1. Al3B4N6As in R3m, Ge substituting for B (site 1 of 4), 6.25% Ge: DFT-PBEsol density of states within about 0.4 eV of the Fermi energy 0.073 states/eV per atom
2. RbVSe2 in Fddd, neutral Se vacancy, 32-atom cell: DFT-r2SCAN (remark: doubtful: the cell isn't fully relaxed) density of states within about 0.4 eV of the Fermi energy 0.355 states/eV per atom, electron spin polarization in an energy window around E_F 91.17 %, net spin magnetic moment per cell 18 Bohr magnetons, maximum site-projected spin moment 2.500 Bohr magnetons
3. Ti2Ir2Au in P4/mbm, neutral Ir interstitial, 30-atom cell: DFT (LDA) density of states within about 0.4 eV of the Fermi energy 0.590 states/eV per atom
4. Sn₄Au₂NiPd in P2/m, No. 10, Al_Sn (6-fold site), 1 in 16: AM05 density of states within about 0.4 eV of the Fermi energy 0.426 states/eV per atom